Q: What does HSE06 on r²SCAN geometries give for a Ga atom (neighbours O at 1.73, 1.79 and 1.81 Å; nearest metal Ga at 2.96 Å; 2.45 Å from the defect) at an O vacancy (charge +2; the missing O was bonded to 1 In and 1 Ga; nearest metals In at 2.4 Å, Ga at 2.5 Å, In at 3.0 Å, Ga at 3.3 Å and Zn at 3.3 Å) in reduced-density amorphous InGaZnO4 (ρ = 4.75 g cm⁻³) (remark: such values missed their lab check; a learned potential made the glass; includes a lasting rearrangement of the glass)?
A: The ⁷¹Ga quadrupole coupling constant (C_Q) is 62.6 MHz and the asymmetry parameter of the nuclear quadrupole interaction is 0.42.